Simulation summary

We ran r2SCAN+rVV10 on Ca2CoO2Br2 (space group #139) and found that its calculated band gap E_g is 1.43 eV.